First-principles data

TiMoGe2Si2 (space group Amm2), -1% uniaxial strain along [001] by r2SCAN meta-GGA (remark: without LO-TO splitting) -> maximum zone-center phonon frequency (no LO-TO splitting) 339 cm^-1
tetragonal CuYSi (space group P4/nmm, #129) by PET-OMat-S (machine-learned potential) -> elastic stiffness c44 57.94 GPa, polycrystalline Poisson's ratio ν (Hill average) 0.244, longitudinal wave speed cL in a polycrystal 5.477 km/s, polycrystalline shear wave velocity 3.186 km/s, Debye temperature ΘD from the average sound velocity 398.6 K